| Crystal | Symmetry | System | Functional | Remark | Result | experimental value |
|---|---|---|---|---|---|---|
| zinc-blende CdSe | F-43m | - | DFT-HSE06 | - | calculated smallest direct gap 1.580 eV | band gap 1.68 eV (zincblende, 300 K, direct) |
| Pb4SSeTe2 | Pm | - | DFT-r2SCAN | - | hole mass (harmonic mean over directions) 0.147 m_e | - |
| LaCu2GaGe | I4mm | using the LaRh2GaGe cell parameters | DFT-PBEsol | - | resistivity at 300 K 15.6 μΩ cm | - |
| Sb3S2 | I4/mmm | - | DFT-r2SCAN | doubtful: it includes the strain energy of another functional's geometry | energy of formation 0.20 eV per atom | - |